ordered Cu2ZnSiTe0.5Se3.5 [P1] | HSE | theoretical band gap 1.41 eV
GaKSb4 [Pnma], neutral v_Sb (site 3 of 4), 48-atom cell, μ_i = μ_i(pure element) | GGA-PBEsol | E_form 1.24 eV
NbSn2S6 [R-3] | rVV10 | elastic stiffness coefficient c33 32.61 GPa | elastic stiffness coefficient c44 9.68 GPa | Hill-averaged Poisson ratio 0.272
TiHf2S5Se, Sb_Hf (next to 6 S) in a sheet, 16.7% Sb-doped | r²SCAN (remark: doubtful) | work function 6.00 eV
InTi4MgN2 [P-6m2], (11-20)-oriented surface, film 6.1 angstroms in thickness | r²SCAN+D3(BJ)-ATM | work function 3.33 eV
Ca2AuGe2 [C2/m] | GGA-PBEsol (remark: without LO-TO splitting) | highest phonon wavenumber at q = 0 (without LO–TO splitting) 227 cm⁻¹
PbPdTh [F-43m], neutral v_Th, 24-atom cell, μ_i = μ_i(pure element) | r²SCAN (remark: doubtful) | E_form 4.76 eV
Bi2In3Ca [C2/c], (001)-oriented surface, film 8.9 angstroms in thickness | r²SCAN (remark: doubtful: the cells may differ in a second way, such as a distortion that only some of them made, so their differences needn't come from the stated change) | work function 3.93 eV
HfZnN2 [P3m1], Si_N (6-fold site), 1 of 18 replaced | r²SCAN+D3(BJ) (remark: doubtful: it includes the strain energy of another functional's geometry) | substitutional energy 4.72 eV
AgAu3Sr2 [Cm] | r²SCAN-L | electronic density of states near the Fermi level (within about 0.2 eV) 0.302 states/eV per atom
AgTi3S6 [R-3], (11-20)-oriented surface, film 11.7 angstroms in thickness | r²SCAN | γ_surf 0.50 J m⁻²
Cu2SrAs2 [P4/nmm] | r²SCAN | formation energy per atom -0.62 eV atom⁻¹